{"compound": "cubic SrHfO3", "space_group": "Pm-3m", "system": "at 5 GPa", "method": "DFT (PBEsol)", "mean atomic volume [Å³ per atom]": 13.4}
{"compound": "TiWN2", "space_group": "R-3m", "method": "DFT (PBEsol)", "mean atomic volume [Å³ per atom]": 9.6}
{"compound": "tetragonal Cd2SeTe", "space_group": "P-4m2", "method": "DFT (r2SCAN)", "mean atomic volume [Å³ per atom]": 32.0}
{"compound": "Ti2CoAuP2", "space_group": "Pmn21", "method": "PET-OMat-S (machine-learned potential)", "mean atomic volume [Å³ per atom]": 14.2}
{"compound": "NiSb3", "space_group": "Im-3", "system": "-1.5% biaxial strain in the (110) plane", "method": "MACE-MPA-0 (machine-learned potential)", "mean atomic volume [Å³ per atom]": 24.3}
{"compound": "monoclinic VWCN", "space_group": "P2/m", "method": "DFT (PBEsol)", "mean atomic volume [Å³ per atom]": 9.3}
{"compound": "Y3InN4", "space_group": "C2/m", "system": "C2/m order with 46% unlike pairs", "method": "DFT (r2SCAN)", "mean atomic volume [Å³ per atom]": 14.2}
{"compound": "infinite-layer CoCaO2", "space_group": "P4/mmm", "method": "DFT (PBE)", "mean atomic volume [Å³ per atom]": 11.7}